First-principles data

Within r²SCAN, monoclinic ordered Mg0.2Zn0.8O in Cm, No. 8 ((100) in-plane biaxial strain of -0.5%) is found to have a lattice constant a of 10.70 Å, a lattice constant b of 3.215 Å, a lattice constant c of 7.853 Å, a density of 5.149 g/cm³, a mean distance to the nearest neighbour of 1.965 Å and a shortest distance from Mg to its first shell of neighbours of 1.955 Å. Within PBE+U, orthorhombic Gd3O4Br in Cmcm, No. 63 is found to have a lattice constant a of 4.149 Å, a lattice constant b of 12.02 Å and a lattice constant c of 11.92 Å. Within PBE+D3(BJ), monoclinic InBNSb in Cm, No. 8 (under an applied pressure of 0.5 GPa) is found to have a lattice constant a of 4.432 Å, a lattice constant b of 5.718 Å, a lattice constant c of 5.987 Å, a density of 6.075 g/cm³, a mean distance to the nearest neighbour of 1.792 Å and a shortest distance from In to its first shell of neighbours of 2.277 Å. Within PBE, cubic perovskite lead hafnate is found to have a lattice constant a of 4.155 Å, a density of 10.04 g/cm³ and a mean distance to the nearest neighbour of 2.249 Å. tetragonal lanthanum iron aluminum oxide (La3FeAl2O9) in P4/mmm, No. 123 ((001) in-plane biaxial strain of +1.6%) was studied in PBEsol, where its lattice constant a equals 3.833 Å, its lattice constant c equals 11.26 Å, its density equals 6.730 g/cm³, its mean distance to the nearest neighbour equals 2.049 Å, its shortest distance from Al to its first shell of neighbours equals 1.856 Å and its longest distance from Al to its first shell of neighbours equals 1.917 Å. Experiment gives AlF3 (R-3c) at ambient pressure a density of 3.18 g/cm³. Experiment gives AlF3 (VF3 type, R-3c) at ambient pressure a = 4.925, c = 12.448 Å. Within PBE, alpha-AlF3 in R-3c (at 2 GPa) is found to have a lattice constant a of 4.921 Å, a lattice constant c of 12.58 Å, a density of 3.171 g/cm³, a mean distance to the nearest neighbour of 1.817 Å, a shortest distance from Al to its first shell of neighbours of 1.817 Å and a longest distance from Al to its first shell of neighbours of 1.817 Å. ScInO3 in R32 (+0.8% uniaxial strain along [11-20]) was studied in PBEsol, where its lattice constant a equals 5.406 Å, its lattice constant c equals 14.43 Å, its density equals 5.636 g/cm³, its mean distance to the nearest neighbour equals 2.096 Å, its shortest distance from O to its first shell of neighbours equals 2.069 Å and its longest distance from O to its first shell of neighbours equals 2.278 Å. Within PBEsol, tetragonal intermetallic Mg2PdZn in P4/mmm, No. 123 (uniaxial [110] strain of -1%) is found to have a lattice constant a of 3.191 Å, a lattice constant c of 6.375 Å, a density of 5.639 g/cm³, a mean distance to the nearest neighbour of 2.731 Å, a shortest distance from Zn to its first shell of neighbours of 2.805 Å and a longest distance from Zn to its first shell of neighbours of 3.191 Å.